Computed values

| formula | symmetry | system | method | remark | ω_max(Γ) [cm-1] |
|---|---|---|---|---|---|
| C₃₄H₂₈N₄ | C2/m | - | r2SCAN+D3(BJ) | without LO-TO splitting | 3227 |
| U₃Si₂C₂ | I4/mmm | - | PBEsol | without LO-TO splitting | 753 |
| Pb₃Sn₃S₄Se₂ | P3m1 | - | MACE-MPA-0 (machine-learned potential) | without LO-TO splitting | 238 |
| CdHgSeTe | P3m1 | - | PET-MAD-S 1.6 (machine-learned potential) | without LO-TO splitting | 185 |
| VFe₂Al | Fm-3m | under biaxial strain of +1% in the (001) plane | PET-OMat-S (machine-learned potential) | without LO-TO splitting | 375 |
| TiPdHg₂ | P4/mmm | - | PET-OMat-S (machine-learned potential) | not the ground state; without LO-TO splitting | 185 |
| VFe₆Ir | P4/mmm | - | SevenNet-0 (machine-learned potential) | without LO-TO splitting | 228 |
| TaAgCu4 | F-43m | - | HSE06 | without LO-TO splitting | 352 |